DFT results

## ZnSc₃O(111) slab (space group Pm-3m), terminated by O over Sc₃Zn and, on the other side, terminated by Sc₃Zn over O
DFT-r2SCAN results
mean specific surface energy: 1.57 J m⁻²
mean tensile surface stress τ (in-plane average): 0.8 N/m

## La6Sn2Si (space group Amm2), (001) surface, ending in 2 La over 2 Sn and, on the other side, ending in La over 2 La
DFT-r2SCAN results
mean specific surface energy: 0.79 J m⁻²
mean tensile surface stress τ (in-plane average): 1.1 N/m

## Sc₆BiS₃(10-1) slab (space group P2₁/m), terminated by Bi (out of BiSc) over Sc and, on the other side, terminated by S over Sc (out of BiSc) and Sc
DFT-r2SCAN results
mean specific surface energy: 0.78 J m⁻²
mean tensile surface stress τ (in-plane average): 0.7 N/m

## Heusler GaMnCo₂(100) slab (space group Fm-3m), terminated by MnGa over 2 Co and, on the other side, terminated by 2 Co over MnGa
DFT-r2SCAN results
mean specific surface energy: 2.16 J m⁻²
mean tensile surface stress τ (in-plane average): 2.0 N/m

## Al₃Pd₄MgLa₂(001) slab (space group P-4m2), terminated by half a layer of Pd over La and, on the other side, terminated by half a layer of Pd over MgAl
DFT-r2SCAN results
mean specific surface energy: 1.21 J m⁻²
mean tensile surface stress τ (in-plane average): 0.3 N/m

## AlGaAg₂S₄(110) slab (space group I-4), terminated by S over AgAl and, on the other side, terminated by S over AgGa
DFT-r2SCAN results
mean specific surface energy: 0.52 J m⁻²
mean tensile surface stress τ (in-plane average): 0.5 N/m

## Zn₂Ca₆O(001) slab (space group P2₁/c), terminated by 2 Ca over O and, on the other side, terminated by Ca over 2 Zn
DFT-r2SCAN results
mean specific surface energy: 0.65 J m⁻²
mean tensile surface stress τ (in-plane average): 0.4 N/m

## Ga2AlAsSe3 (space group Cm), (20-1) surface, ending in Se over Al and, on the other side, ending in Ga over As
r2SCAN+rVV10 results
mean specific surface energy: 0.66 J m⁻²
mean tensile surface stress τ (in-plane average): 0.3 N/m

## Ru₂Lu₅O₁₂(001) slab (space group C2/m), terminated by Lu over 2 O, Lu and 2 O and, on the other side, terminated by O over LuO
DFT-r2SCAN results
mean specific surface energy: 1.51 J m⁻²
mean tensile surface stress τ (in-plane average): -0.9 N/m

## huntite-type CeSc₃B₄O₁₂(10-11) slab, terminated by 2 O over Sc and, on the other side, terminated by O over O and B
r2SCAN+U results
mean specific surface energy: 0.91 J m⁻²
occupied surface-state energy relative to the VBM: 0.18 eV
mean tensile surface stress τ (in-plane average): 1.3 N/m

## Ga₁₂SrO₁₉ magnetoplumbite(10-11) slab, terminated by Sr over 2 O, 3 O (out of 5 O), 3 Ga (out of Ga₃O₂), 2 Ga (out of Ga₂O₂), GaO₄ (out of Ga₂O₄) and 2 O and, on the other side, terminated by Ga (out of Ga₂O₄) over 2 O (out of Ga₂O₂), 2 O (out of Ga₃O₂), 2 O (out of 5 O) and 2 Ga
DFT-r2SCAN results
mean specific surface energy: 1.81 J m⁻²
mean tensile surface stress τ (in-plane average): 0.2 N/m

## Gd5Au2Sb (space group I4/mcm), (101) surface, ending in Gd over Gd and Gd and, on the other side, ending in Au over Gd
DFT-r2SCAN results
mean specific surface energy: 1.07 J m⁻²
mean tensile surface stress τ (in-plane average): 0.7 N/m